Computed values

At the GFN1-xTB (tight binding) level, ZrNbSe4 (P2/m) (-1.5% uniaxial strain along [001]) (remark: doubtful: it relaxed to a cell whose proportions differ from the given one's by over 8%) shows a density of states N(E) averaged over approximately E_F ± 0.2 eV of 1.218 states/eV per atom, an energy relative to the unstrained structure of 0.846 meV/atom and a uniaxial stress σ (positive in tension) of -0.937 GPa.
At the MACE-MPA-0 (machine-learned potential) level, the strontium lead hafnium oxide SrPbHf2O6 (Pmma, orthorhombic) (33% unlike-species pairs, Pmma ordering) shows a volume per atom of 14 Å3/atom.
At the hybrid DFT (HSE06) level, Cd3Hg2S5 (Imm2) (+1.5% biaxial strain in the (001) plane) shows a longest center-to-vertex distance in the S coordination polyhedron of 2.573 angstrom and a perpendicular strain ε_⊥ along the (001) normal of -2.206 %.
At the PET-OMat-S (machine-learned potential) level, intermetallic Mg2Y3In (P-3m1, trigonal) shows a minimum optical phonon frequency ω_min at the Γ point (imaginary modes negative) of 74.13 cm^-1.
According to DFT (LDA), K2SnF6 (Fm-3m) has a calculated lowest direct band-gap energy E_dir of 5.289 eV.
According to r²SCAN+D3(BJ), CCl3F3Si (C2/m, monoclinic) (under uniaxial strain of +2.4% in the [100] direction, other dimensions fixed) has an effective mass of electrons of 2.11 m_e.
At the EV93 level, Sc2O2Se (P-3m1, trigonal) shows an orientationally averaged effective hole mass (harmonic average) of 0.495 m_e.
At the SevenNet-0 (machine-learned potential) level, intermetallic Sc4AuNi2Zn (R-3m, rhombohedral) shows a bulk elastic modulus of 95 GPa.
At the DFT (r2SCAN) level, intermetallic ZnAu2Ga (P63/mmc, hexagonal) (P = 7.5 GPa) shows a ΔV/V_0 of -5.372 %.
According to HSE06@PBE, the gallium aluminum nitride GaAlN2 (Cm, monoclinic) has a calculated band gap of 4.3 eV.
According to MS-PBEl, Ir3Pd (Pmmn) has a density of states N(E) averaged over approximately E_F ± 0.2 eV of 1.475 states/eV per atom.
At the BEEF-vdW level, the iron telluride Fe2Te3 (R-3, rhombohedral) shows a density of states N(E) averaged over approximately E_F ± 0.2 eV of 0.987 states/eV per atom, a spin polarisation of the electronic states near the Fermi level of -27.98 % and a largest local magnetic moment (spin contribution) of 2.529 Bohr magnetons.
At the DFT (r2SCAN) level, MnFe4Al3 (P4/mmm) (-2% uniaxial strain along [001]) (remark: doubtful: it relaxed to a cell whose proportions differ from the given one's by over 8%) shows a density of states N(E) averaged over approximately E_F ± 0.2 eV of 0.676 states/eV per atom, a spin polarisation of the electronic states near the Fermi level of -40.21 %, a largest local magnetic moment (spin contribution) of 3.126 Bohr magnetons, an orbital contribution to the magnetic moment of the most magnetic element of 0.012 Bohr magnetons, an energy relative to the unstrained structure of 0.027 meV/atom and a uniaxial stress σ (positive in tension) of 0.324 GPa.
At the DFT (LDA) level, the hafnium aluminum fluoride HfAl2F8 (C2/m, monoclinic) (in the HfGa2F8 lattice) shows a calculated band gap of 2.7 eV.
At the hybrid DFT (HSE06) level, GaBNAs (Pmm2) shows a density of states N(E) averaged over approximately E_F ± 0.2 eV of 0.259 states/eV per atom and an average Fermi velocity of 7.282 10⁵ m/s.
At the HSE06+D3(BJ) level, HfZrSe2Te2 (P-3m1, trigonal) (biaxial ε_∥ = +0.5%, (0001) plane) shows a calculated lowest direct band-gap energy E_dir of 0.966 eV.
According to DFT (PBEsol), ZrIrAl (P-62m) has a minimum optical phonon frequency ω_min at the Γ point (imaginary modes negative) of 102.5 cm^-1.
At the WC level, MnNi2Pd2Cu3 (P4mm) shows a net magnetization of 0.5 Bohr magnetons per atom.
According to DFT (PBEsol), Lu5CSe4 (I4/m, tetragonal) (remark: without LO-TO splitting) has a maximum zone-center phonon frequency (no LO-TO splitting) of 469 cm^-1.
According to rev-vdW-DF2, the lutetium indium chloride LuInCl6 (C2/c, monoclinic) has a volume per atom of 27 Å3/atom.
At the DFT (PBEsol) level, Mg5ZnS4Te2 (P3m1, trigonal) shows a formation energy from the elements of -1.0 eV atom⁻¹.
At the r²SCAN+D3(BJ)-ATM level, Sc4SbTe3 (Pmm2, orthorhombic) shows a calculated band gap of 0.0 eV.
At the PBEsol+DMFT level, Ir4NiCu (P3m1) shows a maximum dynamically screened moment of a d shell in the paramagnetic state of 0.215 Bohr magnetons, a largest instantaneous d-shell moment m_inst of 1.065 Bohr magnetons and a quasi-particle mass in units of the bare band mass of 1.175.
According to HSE06+D3, C3H12AlN (R3m, rhombohedral) (biaxial ε_∥ = +2.4%, (11-20) plane) has a unit-cell parameter c of 6.713 angstrom, a mass per unit volume of 0.912 g/cm^3, a mean nearest-neighbor separation of 1.233 angstrom, a min. C–1NN distance of 1.090 angstrom, a longest center-to-vertex distance in the C coordination polyhedron of 1.094 angstrom and a perpendicular strain ε_⊥ along the (11-20) normal of -2.608 %.